{"formula": "Sr5P8", "sg": "C2/m", "case": "at 600 K", "xc": "r2SCAN+rVV10", "κ_lat (a axis) [W/m·K]": 1.5, "κph ∥ b [W/m·K]": 1.5, "κL,c [W/m·K]": 1.6}
{"formula": "Bi₂Sn₃Te₂S₄", "sg": "R-3m", "case": "valence-band holes", "xc": "r2SCAN + SOC", "remark": "The undoped crystal's own electrons and holes change the coefficient by 10 μV/K or more up to 10¹⁹ per cm³ at 300 K, up to 10²⁰ at 600 K and up to 10²⁰ at 900 K, and the second set's often at heavier doping and lower temperature too. Those values hang on the gap, and on giving electrons and holes the same relaxation time. r2SCAN usually makes a gap too narrow. HSE06 gives these bands a gap of 0.12 eV", "Seebeck coefficient at 900 K and a carrier concentration of 1e+18 cm⁻³ [μV/K]": 33, "Seebeck coefficient at 900 K and a carrier concentration of 1e+19 cm⁻³ [μV/K]": 50, "Seebeck coefficient at 900 K and a carrier concentration of 1e+20 cm⁻³ [μV/K]": 149, "Seebeck coefficient at 900 K and a carrier concentration of 1e+21 cm⁻³ [μV/K]": 82}
{"formula": "stannite-type copper cadmium tin sulfide", "case": "electrons in the conduction band", "xc": "r2SCAN + SOC", "remark": "The undoped crystal's own electrons and holes change the coefficient by 10 μV/K or more up to 10¹⁸ per cm³ at 600 K and up to 10¹⁹ at 900 K, and the second set's often at heavier doping and lower temperature too. Those values hang on the gap, and on giving electrons and holes the same relaxation time. r2SCAN usually makes a gap too narrow. HSE06 gives these bands a gap of 1.07 eV", "Seebeck coefficient at 600 K and a carrier concentration of 1e+18 cm⁻³ [μV/K]": -186, "Seebeck coefficient at 600 K and a carrier concentration of 1e+19 cm⁻³ [μV/K]": -133, "Seebeck coefficient at 600 K and a carrier concentration of 1e+20 cm⁻³ [μV/K]": -55}
{"formula": "BiAsTeSe₂", "sg": "R3m", "xc": "r2SCAN+rVV10", "vibrational Helmholtz energy A_vib at 50 K [meV per atom]": 18, "vibrational Helmholtz energy A_vib at 100 K [meV per atom]": 11, "vibrational Helmholtz energy A_vib at 200 K [meV per atom]": -18, "vibrational Helmholtz energy A_vib at 298 K [meV per atom]": -59, "vibrational Helmholtz energy A_vib at 600 K [meV per atom]": -228, "vibrational Helmholtz energy A_vib at 1000 K [meV per atom]": -513}
{"formula": "Sr2Hf3S8", "sg": "C2/m", "xc": "r2SCAN+rVV10", "ΔHf [eV per atom]": -2.02}
{"formula": "indium antimonate", "sg": "P2₁/c", "xc": "r2SCAN", "rms displacement of In along the a axis at 298 K [Å]": 0.067, "u_rms(In) along b at 298 K [Å]": 0.069, "square root of the c-axis mean-square displacement (MSD) of In at 298 K [Å]": 0.065, "rms displacement of Sb along the a axis at 298 K [Å]": 0.053, "u_rms(Sb) along b at 298 K [Å]": 0.054, "square root of the c-axis mean-square displacement (MSD) of Sb at 298 K [Å]": 0.052}
{"formula": "barium yttrium oxide", "sg": "Pnma", "case": "valence-band holes", "xc": "r2SCAN + SOC", "Seebeck coefficient at 900 K and a carrier concentration of 1e+18 cm⁻³ [μV/K]": 822, "Seebeck coefficient at 900 K and a carrier concentration of 1e+19 cm⁻³ [μV/K]": 624, "Seebeck coefficient at 900 K and a carrier concentration of 1e+20 cm⁻³ [μV/K]": 426, "Seebeck coefficient at 900 K and a carrier concentration of 1e+21 cm⁻³ [μV/K]": 232}
{"formula": "Ag₂CuInS₄", "sg": "I-4", "case": "at 300 K", "xc": "r2SCAN", "wavenumber below which modes carry 50% of the heat in a polycrystal with 100 nm grains [1/cm]": 34, "wavenumber below which modes carry 90% of the heat in a polycrystal with 100 nm grains [1/cm]": 80}
{"formula": "Al₂Si₄O₁₀(O₂)", "sg": "P-1", "case": "electrons in the conduction band", "xc": "r2SCAN + SOC", "remark": "The electrons are so heavy that they may hop rather than move in bands, which the calculation assumes", "Seebeck coefficient at 600 K and a carrier concentration of 1e+18 cm⁻³ [μV/K]": -745, "Seebeck coefficient at 600 K and a carrier concentration of 1e+19 cm⁻³ [μV/K]": -547, "Seebeck coefficient at 600 K and a carrier concentration of 1e+20 cm⁻³ [μV/K]": -348, "Seebeck coefficient at 600 K and a carrier concentration of 1e+21 cm⁻³ [μV/K]": -144}
{"formula": "BiSiTe₃", "sg": "P-31m", "xc": "r2SCAN+rVV10", "square root of the c-axis mean-square displacement (MSD) of Bi at 298 K [Å]": 0.161, "root mean square atomic displacement (Bi, ⊥ c, 298 K) [Å]": 0.122, "square root of the c-axis mean-square displacement (MSD) of Si at 298 K [Å]": 0.131, "root mean square atomic displacement (Si, ⊥ c, 298 K) [Å]": 0.116, "square root of the c-axis mean-square displacement (MSD) of Te at 298 K [Å]": 0.136, "root mean square atomic displacement (Te, ⊥ c, 298 K) [Å]": 0.126}
{"formula": "KFeCr₂O₈", "sg": "C2/m", "xc": "r2SCAN+U", "net magnetic moment μ [μB/atom]": 0.00}
{"formula": "Li2SrSnS4", "sg": "I-42m", "xc": "r2SCAN", "C11 [GPa]": 85.5, "C12 [GPa]": 27.0, "C13 [GPa]": 28.5, "C33 [GPa]": 47.8, "C44 [GPa]": 22.0, "C66 [GPa]": 23.5}
{"formula": "MnPtPaO₆", "sg": "C2/c", "case": "at 600 K", "xc": "r2SCAN", "κ_lat (a axis) [W/m·K]": 3.4, "κph ∥ b [W/m·K]": 2.3, "κL,c [W/m·K]": 2.5}
{"formula": "Bi₄Se₃S₃", "sg": "Pmc2₁", "xc": "HSE06 + SOC", "S_undoped(600 K) with DOS scattering [μV/K]": -518, "S_undoped(900 K) with DOS scattering [μV/K]": -452}
{"formula": "NbBO₄", "sg": "I4₁/amd", "case": "at 600 K", "xc": "r2SCAN", "percentage ratio of third-order to harmonic forces under classical thermal sampling": 14, "percentage contribution of four-phonon processes to the scattering of heat-carrying phonons": 5, "off-diagonal contribution to lattice thermal conductivity in percent": 5}
{"formula": "pseudowollastonite (calcium metasilicate)", "sg": "C2/c", "xc": "r2SCAN", "largest ωLO among the polar modes [1/cm]": 1171}
{"formula": "ZnGeAsP", "sg": "Cc", "xc": "r2SCAN", "largest ωLO among the polar modes [1/cm]": 385}
{"formula": "Ca4Pd4Si3", "sg": "C2/c", "xc": "PBEsol", "Drude plasma frequency [eV]": 2.6, "Fermi velocity vF (rms) [×10⁶ m/s]": 0.35, "spin-summed density of states at the Fermi energy [per eV per atom]": 0.41, "electron–phonon coupling constant λ": 0.37, "λtr": 0.36, "phonon energy at which the cumulative transport electron-phonon coupling reaches half its total [meV]": 14}
{"formula": "CaF2-type cobalt disilicide", "xc": "r2SCAN", "average linear thermal expansion coefficient at 100 K [ppm/°C]": 2.8, "average linear thermal expansion coefficient at 200 K [ppm/°C]": 6.7, "average linear thermal expansion coefficient at 300 K [ppm/°C]": 8.2, "average linear thermal expansion coefficient at 400 K [ppm/°C]": 8.9, "average linear thermal expansion coefficient at 500 K [ppm/°C]": 9.2, "average linear thermal expansion coefficient at 700 K [ppm/°C]": 9.6, "measured": "linear thermal expansion coefficient = 10.14 10⁻⁶/K"}
{"formula": "LaY(AsO₄)₂", "sg": "I-4", "xc": "r2SCAN", "remark": "without LO-TO splitting", "maximum zone-center phonon frequency (no LO-TO splitting) [1/cm]": 829}
{"formula": "murdochite-type Ni₆MnO₈", "sg": "Fm-3m", "xc": "r2SCAN+U and HSE06", "optical permittivity ε_opt": 5.00, "ε_ion": 5.61, "refr. index": 2.24, "birefringence δ": 0.000, "normal-incidence reflectance below the band gap": 0.146, "electronic polarizability [Å³ per formula unit]": 19.7}
{"formula": "ZrMoP", "sg": "P-62m", "xc": "r2SCAN", "pressure coefficient dω/dp of the highest optical phonon [cm-1/GPa]": 3.5, "Gruneisen parameter of the highest phonon mode": 1.85, "minimum mode Grüneisen parameter γ_min (ω ≥ 50 cm-1)": 1.33, "K [GPa]": 206}
{"formula": "beta-copper pyrophosphate", "xc": "HSE06", "optical permittivity ε_opt": 3.10, "refr. index": 1.76, "birefringence δ": 0.153, "normal-incidence reflectance below the band gap": 0.076, "electronic polarizability [Å³ per formula unit]": 11.9}
{"formula": "B2 WMo", "sg": "Pm-3m", "xc": "PBEsol + SOC", "Drude plasma frequency [eV]": 7.2, "Fermi velocity vF (rms) [×10⁶ m/s]": 0.77, "spin-summed density of states at the Fermi energy [per eV per atom]": 0.53, "electron–phonon coupling constant λ": 0.34, "λtr": 0.31, "phonon energy at which the cumulative transport electron-phonon coupling reaches half its total [meV]": 23}
{"formula": "Bi3AsSe3", "sg": "P21/m", "xc": "r2SCAN and r2SCAN+rVV10", "optical permittivity ε_opt": 29.8, "refr. index": 5.46, "birefringence δ": 0.720, "normal-incidence reflectance below the band gap": 0.477, "electronic polarizability [Å³ per formula unit]": 45.0, "largest ωLO among the polar modes [1/cm]": 181}
{"formula": "Dy₂OS₂", "sg": "P2₁/c", "xc": "r2SCAN", "mean vibrational wavenumber of the Dy sublattice [1/cm]": 122, "mean vibrational wavenumber of the O sublattice [1/cm]": 422, "mean vibrational wavenumber of the S sublattice [1/cm]": 236}
{"formula": "CaSb₂F₁₂", "sg": "P-1", "xc": "r2SCAN and r2SCAN+rVV10", "εs": 4.8}
{"formula": "RbCrCl₃", "sg": "P-1", "xc": "r2SCAN+U+rVV10", "average on-site harmonic force constant for rubidium [N/m]": 21, "average on-site harmonic force constant for chromium [N/m]": 133, "average on-site harmonic force constant for chlorine [N/m]": 66}
{"formula": "Ba₂Pd(AsO₄)₂", "sg": "C2/m", "case": "at 600 K", "xc": "r2SCAN", "lattice thermal conductivity [W/m·K]": 1.4, "isotope-pure lattice thermal conductivity (LTC) [W/m·K]": 1.4, "lattice thermal conductivity at a crystallite size of 100 nm [W/m·K]": 1.2, "lattice thermal diffusivity (D_lat) [mm²/s]": 0.66, "ρc_v [MJ/(m³ K)]": 2.17, "heat-capacity-weighted anharmonic phonon linewidth as a percentage of frequency": 6.4}
{"formula": "NaSrFeF₆", "sg": "P2₁2₁2₁", "xc": "r2SCAN+U", "rms displacement of Fe along the a axis at 298 K [Å]": 0.106, "u_rms(Fe) along b at 298 K [Å]": 0.106, "square root of the c-axis mean-square displacement (MSD) of Fe at 298 K [Å]": 0.102, "rms displacement of F along the a axis at 298 K [Å]": 0.150, "u_rms(F) along b at 298 K [Å]": 0.151, "square root of the c-axis mean-square displacement (MSD) of F at 298 K [Å]": 0.145}
{"formula": "indium bismuthide", "sg": "P4/nmm", "xc": "r2SCAN+rVV10", "combined compliance S11 + S12 (0 K) [1/TPa]": 22.2, "elastic compliance constant s13 at T = 0 K [1/TPa]": -19.2, "elastic compliance constant s33 at T = 0 K [1/TPa]": 63.0}
{"formula": "Mg2(BO3)F", "sg": "Pnma", "case": "electrons", "xc": "HSE06 + SOC", "Seebeck coefficient at 900 K and a carrier concentration of 1e+18 cm⁻³ [μV/K]": -541, "Seebeck coefficient at 900 K and a carrier concentration of 1e+19 cm⁻³ [μV/K]": -344, "Seebeck coefficient at 900 K and a carrier concentration of 1e+20 cm⁻³ [μV/K]": -162}